{"formula": "Cd4S2SeTe", "sg": "Amm2", "xc": "DFT-r2SCAN", "lattice constant a [Å]": 4.329, "lattice constant b [Å]": 8.654, "lattice constant c [Å]": 12.19, "density [g/cm³]": 5.240, "mean distance to the nearest neighbour [Å]": 2.605}
{"formula": "tellurium disulfide (TeS2)", "sg": "R-3m", "xc": "HSE06+D3", "lattice constant a [Å]": 3.769, "lattice constant c [Å]": 18.47, "density [g/cm³]": 4.202, "mean distance to the nearest neighbour [Å]": 2.653, "shortest distance from S to its first shell of neighbours [Å]": 2.653, "longest distance from S to its first shell of neighbours [Å]": 2.653}
{"formula": "Co2FeGa", "sg": "P4/mmm", "xc": "DFT-r2SCAN", "lattice constant a [Å]": 3.988, "lattice constant c [Å]": 2.886, "density [g/cm³]": 8.808, "mean distance to the nearest neighbour [Å]": 2.461, "mean distance from Co to its 8 nearest neighbours [Å]": 2.461}
{"formula": "Mg2Cd2S3Se", "sg": "P3m1", "xc": "DFT-r2SCAN", "lattice constant a [Å]": 4.134, "lattice constant c [Å]": 13.44, "density [g/cm³]": 3.744, "mean distance to the nearest neighbour [Å]": 2.504}
{"formula": "Al4InP3As2", "sg": "Imm2", "case": "-1.2% biaxial strain parallel to (001)", "xc": "DFT-HSE06", "lattice constant a [Å]": 3.939, "lattice constant b [Å]": 19.69, "lattice constant c [Å]": 5.708, "density [g/cm³]": 3.492, "mean distance to the nearest neighbour [Å]": 2.391, "shortest distance from Al to its first shell of neighbours [Å]": 2.354}
{"formula": "Sc3In3Ga2N8", "sg": "P2/m", "case": "+2.4% biaxial strain in the (010) plane", "xc": "DFT-r2SCAN", "lattice constant a [Å]": 5.613, "lattice constant b [Å]": 6.293, "lattice constant c [Å]": 5.678, "density [g/cm³]": 6.435, "mean distance to the nearest neighbour [Å]": 2.218, "shortest distance from Sc to its first shell of neighbours [Å]": 2.217}
{"formula": "RhV", "sg": "Cmmm", "case": "+1.5% biaxial strain parallel to (100)", "xc": "DFT-r2SCAN", "lattice constant a [Å]": 5.659, "lattice constant b [Å]": 6.792, "lattice constant c [Å]": 2.830, "density [g/cm³]": 9.395, "mean distance to the nearest neighbour [Å]": 2.482, "shortest distance from V to its first shell of neighbours [Å]": 2.324}
{"formula": "MgRbSb", "sg": "P4/nmm", "xc": "DFT-r2SCAN", "lattice constant a [Å]": 4.889, "lattice constant c [Å]": 8.570, "density [g/cm³]": 3.754, "mean distance to the nearest neighbour [Å]": 3.198, "mean distance from Rb to its 9 nearest neighbours [Å]": 3.823}